Calculated properties

## clean Ge(001) 2×1, reaction As (second layer) + Ge (top layer) → As (top layer) + Ge (second layer) (direct exchange between the top two layers; the two bonded atoms swap places directly, with no adatom or vacancy to help), cell cross-section 2.56 nm² parallel to the surface
transition-state theory on HSE06-D3(BJ)//r²SCAN+rVV10 results
remark: not checked against measurements; its electronic state is in doubt
log10(k/s⁻¹) at 300 °C: 0.8
log10(k/s⁻¹) at 400 °C: 2.7
log10(k/s⁻¹) at 500 °C: 4.0

## bare (110) face of NiAl, surface Al atom (bonded to 6 Ni and 4 Al, and to O of the adsorbate; 0.1 Å above the adsorbate-free surface's top heavy atom; one of 2 alike) beside intact adsorbed HCOOH, coverage = 1.08/nm2
RPBE ΔSCF on r²SCAN+rVV10 geometries results
remark: its lab check passed, but had no case like this; its calibration, in a metal, may not carry over
Al 2p3/2 core-level binding energy relative to E_F (calibrated against one experimental peak): 72.71 eV

## TS1 structure on the aqueous-phase pathway for Si–O scission of Si(OH)3-OSiF3 (a molecular model of SiO2) by the OH⁻ anion, 3 further explicit waters, etchant at 1 mol/L, associative path; at this point: Si-O forms and 2 H transfers
ωB97M-V/SMD//B3LYP-D4 results
Si-O Wiberg bond order (bond to the leaving group): 0.54
partial charge on the central Si from IAO population analysis: 1.88 e
partial charge on the leaving oxygen from intrinsic atomic orbital analysis: -1.03 e
WBI of the forming Si–O bond: 0.28

## regular Al–O bond near the interface between amorphous InGaZn4O7 and amorphous Al2O3 on top of it, 1.3 Å into the amorphous Al2O3 from interface 2, total charge 0, reaction: among the atoms of Al-O + HF, a step that breaks Ga-O, In-O, Zn-F, Zn-O, O-Al, O-H, Al-O and Al-O and forms In-O, Zn-O, O-Al, O-H, O-Al, Al-O, Al-F and Al-F
HSE06 results
remark: one path at one site in one model; not checked against measurements
reaction energy, ΔE: 0.40 eV

## wz-GaN with a cation-site La concentration of 16.7%, (0001) film, 0% biaxial strain, one Ga40La8N48 SQS
HSE06 on r²SCAN+rVV10 geometries results
remark: this method missed its lab check
computed band gap (counting any defect levels): 2.53 eV

## CH2NH(ads) on HfSi(210) (Si-term., b < c < a)
r²SCAN+rVV10//rev-vdW-DF2 results
remark: the same calculation in rev-vdW-DF2 missed its lab check on binding energies
ΔG_ads (harmonic approximation, 200 °C, 10 Pa): -0.66 eV
ΔG_ads (harmonic approximation, 300 °C, 10 Pa): -0.39 eV
ΔG_ads (harmonic approximation, 400 °C, 10 Pa): -0.12 eV

## [Sc(C2H5O7P2)(OH)(H2O)3]⁻(aq), octahedral, singlet, ligand bound by 2 phosphoryl O, protonated at alcohol O and phosphoryl O; ligand, in any protonation state: 1-hydroxyethane-1,1-diphosphonate
B3LYP-D4/C-PCM with 12 explicit outer waters results
mean scandium–phosphoryl oxygen bond length: 2.059 Å
mean scandium–oxygen distance for coordinated OH⁻: 2.021 Å
mean Sc–O(aqua) distance: 2.213 Å
number of solute–outer water hydrogen bonds with the solute as donor: 6
no. of H-bonds accepted from outer H₂O: 10

## monoclinic HfO2 in P21/c, No. 14, N-H pair (N(i)–H(i)), μ_tot(q = 0) = 0 μB, μ_tot(q = -1) = 1 μB
HSE06 results
remark: one charge is never the lowest (negative U)
acceptor ionization energy (0/−1): 3.87 eV
(0/−1) defect level below the bottom of the conduction band: 1.85 eV

## β-Si3N4 in P63/m, C on N's site, 2c (on the threefold axis) N site, charge -1, no free-carrier scattering, 1e20 defects/cm³, averaged over directions
PBEsol (partly with r²SCAN force constants) + T-matrix and Boltzmann transport results
remark: the same calculation in r2SCAN missed its lab check on dopants that give free carriers; the defect's scattering is probably a little low; the change in the bonds probably reaches beyond the atoms calculated; this method makes the pure crystal's conductivity far too high
defect contribution to the thermal resistivity at 300 K: 0.90 m K/kW

## amorphous phase of MgSiO3, reaction Mg-O + HF → Mg-F + H-O of one molecule with one Mg-O bond, at one 2.02 Å bond picked for a low product, with the attacked Mg bonded to 5 O, and the leaving O to 1 Si and 2 Mg at angles of 91° and 137° to the bond
r²SCAN on r²SCAN+rVV10 geometries results
remark: barely checked against measurements; a learned potential made the glass; other bonds change too; probably about 0.2 eV too low, to judge by coupled cluster on molecules; the search is unsure in glasses with a metal; a higher saddle may lie on the way
activation barrier ΔE‡ referenced to the molecule's most stable precursor state at the bond: 1.06 eV

## O2 on anatase TiO2(101) with a fluorinated surface of 5.2 terminal F and 5.2 bridging F per nm², molecularly adsorbed at 0.86 per nm²
r²SCAN+rVV10 results
remark: not checked against measurements
E_ads (negative for stable adsorption): -0.15 eV

## amorphous Al2O3 surface with an OH density of 7.2 nm⁻², reaction [C4H12NSi]* + Mo(PhEt)2 → [C4H12NSi]Mo(PhEt)* + PhEt (Mo(PhEt)2 = bis(ethylbenzene)molybdenum) at a full inhibitor layer of bis(dimethylamino)dimethylsilane (bound by SiMe2(NMe2)2 + H* → SiC4H12N* + C2H7N; 1.8 per nm²), 1.11 nm² periodic slab, gas held at 10 Pa
transition-state theory on HSE06-D3(BJ)//r²SCAN+rVV10 results
remark: not checked against measurements; crowded by its periodic images; from a constrained structure, not a true saddle; one patch of a glass that a learned potential made; the slab has a lower form; with estimated vibrations
Arrhenius activation energy of the reaction from the adsorbed state at 250 °C: 2.26 eV
log10 of the rate constant from the adsorbed state in s⁻¹ at 250 °C: -9.5

## aqueous Si-O scission with H2PO4⁻ as the etching species (SiF3-OSi(OH)3 cluster for SiO2), associative pathway, 3 additional explicit waters, etchant concentration 1 mol/L
ωB97M-V/C-PCM//B3LYP-D4 results
remark: this method missed its lab check
ΔG(INT4) vs. separated reactants (adduct, 25 °C): -14.0 kJ mol⁻¹
G(TS5, Si–O cleavage) − G(separated reactants) at 25 °C: -1.1 kJ mol⁻¹
Gibbs energy ΔG of the post-reactive complex relative to the reactants at infinite separation (25 °C): -26.3 kJ mol⁻¹

## wurtzite AlN co-doped with Mg (16.7% of cation sites) and Hf (16.7% of cation sites), zero stress, one Al32Mg8Hf8N48 special quasirandom structure (SQS)
HSE06 results
remark: the same calculation in r2SCAN+rVV10 missed its lab check
ε∞ (E ⊥ c): 4.60
high-frequency dielectric constant parallel to the c axis: 4.83

## gas-phase dissociative ionization e⁻ + BCl(NEtMe) → BCl + NEtMe⁺ (rearranged) + 2 e⁻
ωB97M-V//ωB97X-D3(BJ) results
remark: not checked against measurements
E_th (thermochemical, 0 K): 8.71 eV

## gas-phase dissociative ionization e⁻ + InMe(O2CH) → In(O2CH) + CH3⁺ + 2 e⁻
r²SCAN-D4//ωB97X-D3(BJ) results
remark: not checked against measurements
E_th (thermochemical, 0 K): 10.87 eV